Ti2InAl (Pmmn) was studied in r2SCAN, where its largest sphere-integrated spin magnetic moment equals 0.80 μ_B and its energy of the lowest competing magnetic order relative to the lowest altermagnetic order equals -6.9 meV per magnetic atom.
Within r2SCAN, La6Ni2Ru (P21/c) is found to have a ruthenium 4d occupation number per atom of 7.4 and an occupied Ru 4d band centre relative to E_F of -2.29 eV.
YCoB₄ (Pbam, orthorhombic) was studied in r2SCAN, where its largest sphere-integrated spin magnetic moment equals 0.94 μ_B and its energy of the lowest competing magnetic order relative to the lowest altermagnetic order equals -38 meV per magnetic atom.
Within r2SCAN, Hf₂Ga₃ (Fdd2, orthorhombic) is found to have a dip position in the reflection spectrum of 420 nm and a reflectivity at the dip of 46 %.
LaY₂Ag₄Sn₄ (Immm, orthorhombic) was studied in r2SCAN, where its La 5d PDOS at E_F (states/eV/La atom) equals 0.41, its La 4f PDOS at E_F (states/eV/La atom) equals 0.044, its Y 4d PDOS at E_F (states/eV/Y atom) equals 0.42, its Ag 4d PDOS at E_F (states/eV/Ag atom) equals 0.043, its Sn 5s PDOS at E_F (states/eV/Sn atom) equals 0.012 and its Sn 5p PDOS at E_F (states/eV/Sn atom) equals 0.19.
Within r2SCAN, K2PbP4O12 (I-4) is found to have a band gap E_g neglecting spin-orbit coupling (r2SCAN) of 5.82 eV.
Within HSE06, Na₄Rh₃IrS₈ (R-3m, rhombohedral) is found to have a computed electronic band gap of 1.89 eV.
Within r2SCAN+rVV10, C₆H₁₃NO₄ (P2/c, monoclinic) is found to have a m_e* along c of 3.4 m₀, a m_e* (⊥ bc) of 14 m₀ and an electron effective mass along [010] of 39 m₀.
BiSiTe₃ (R-3, rhombohedral) was studied in r2SCAN+rVV10, where its linear pressure coefficient of E_g equals -142 meV/GPa, its computed derivative of the band gap with respect to ln V equals 2.93 eV, its computed direct-gap volume deformation potential a_V equals 2.93 eV and its bulk modulus under hydrostatic loading equals 20.7 GPa.
La₃Pt₈Al (R3m, rhombohedral) was studied in r2SCAN, where its σ_abs/V for a small spherical nanoparticle in water at λ = 400–700 nm equals 13 μm²/μm³ and its σ_abs/V for a small spherical nanoparticle in water at λ = 700–1350 nm equals 5.3 μm²/μm³.
Within r2SCAN, ThRu2Ge2 (I4/mmm) is found to have an electronic DOS at the Fermi energy of 0.45 per eV per atom.
Zr₂MnAl₃ (R-3m, rhombohedral) was studied in r2SCAN, where its Zr 4d PDOS at E_F (states/eV/Zr atom) equals 1.28, its Mn 3d PDOS at E_F (states/eV/Mn atom) equals 0.77 and its Al 3p PDOS at E_F (states/eV/Al atom) equals 0.19.
PbCeV₂O₈ (I-4m2, tetragonal) was studied in r2SCAN, where its stiffness coefficient c11 equals 185 GPa, its stiffness coefficient c12 equals 41.3 GPa, its stiffness coefficient c13 equals 76.6 GPa, its stiffness coefficient c33 equals 288 GPa, its stiffness coefficient c44 equals 32.5 GPa and its stiffness coefficient c66 equals 7.7 GPa.
Within r2SCAN, ZrNbNiP (P2₁/m, monoclinic) is found to have a V_zz at the P nucleus of 1.02 ×10²¹ V/m² and a P quadrupolar asymmetry parameter η_Q of 0.01.
Within r2SCAN+U, CsUCl₆ (R-3m, rhombohedral) is found to have a computed electronic band gap of 2.46 eV.
NiPS (P21/c) was studied in r2SCAN, where its stiffness coefficient c11 equals 219 GPa, its stiffness coefficient c12 equals 37.6 GPa, its stiffness coefficient c13 equals 55.3 GPa, its stiffness coefficient c22 equals 131 GPa, its stiffness coefficient c23 equals 82.1 GPa and its stiffness coefficient c33 equals 156 GPa.
Within r2SCAN+rVV10, C₁₁H₁₆Ag₄I₄N₄ (P2/c, monoclinic) is found to have an in-plane electron mass of 0.96 m₀, an electron effective mass m_n* (density of states) of 1.2 m₀, a N_c at room temperature of 3.3e+19 cm^-3, an energy of the next conduction band above the lowest one of 0.00 eV, a m_h of 1.7 m₀ and an in-plane hole effective mass of 1.2 m₀.
Within HSE06, K₂MgU₂Se₆ (C2/m, monoclinic) is found to have a computed electronic band gap of 2.04 eV.
Within r2SCAN+rVV10, C₂₀H₁₇GeN (P-1, triclinic) is found to have a hole effective mass along a direction 18° from [10−1] of 4.7 m₀, a hole effective mass along a direction 15° from [101] of 12 m₀ and an effective mass of holes at 6° to the ac-plane normal of 38 m₀.
Bi₃O₅ (C2/m, monoclinic) was studied in r2SCAN, where its bismuth 6s occupation number per atom equals 1.6, its occupied Bi 6s band centre relative to E_F equals -9.13 eV, its bismuth 6p occupation number per atom equals 1.3, its occupied Bi 6p band centre relative to E_F equals -4.39 eV, its oxygen 2p occupation number per atom equals 5.0 and its occupied O 2p band centre relative to E_F equals -3.24 eV.
Within r2SCAN, Mg₂Rh₃Sn₂ (R3m, rhombohedral) is found to have a colour parameter L* of 79, a CIELAB red-green coordinate a* of 1, a CIELAB yellow-blue coordinate b* of 11 and a metric chroma C*_ab of 11.
C₃₂H₃₀S₂ (P-1, triclinic) was studied in r2SCAN+rVV10, where its electron band mass equals 4.00 m₀.
Within r2SCAN, LaSiP₃ (Pna2₁, orthorhombic) is found to have a minimum Si–P interatomic distance of 2.19 Å, a smallest phosphorus–phosphorus separation d_min of 2.25 Å and a minimum La–P interatomic distance of 2.98 Å.
Within HSE06, Ca₂PdP₃ (P2₁/c, monoclinic) is found to have a computed electronic band gap of 0.00 eV.